compound & system & method & remark & decadic logarithm of the uptake rate ratio r(Mo(110))/r(SiO$_{2}$) at 150 °C & decadic logarithm of the uptake rate ratio r(Mo(110))/r(SiO$_{2}$) at 250 °C \\
\hline
bare Mo(110) surface relative to amorphous SiO$_{2}$ with 4.1 OH nm⁻² & initial uptake of Mo(CO)6 after the inhibitor (dimethylamino)trimethylsilane (100 Pa; a full layer wherever it stays), precursor pressure of 10 Pa & transition-state theory on optB88-vdW//r2SCAN+rVV10 (no better than guessing on published processes) & r2SCAN+rVV10 missed its lab check on sticking probabilities; first steps on ideal surfaces, not a film's selectivity; one patch of a glass that a learned potential made; the slab has a lower form; this approach missed its lab check on selectivity; uptake on Mo(110) is rough; uptake on SiO2 is rough & 11.2 & 8.8 \\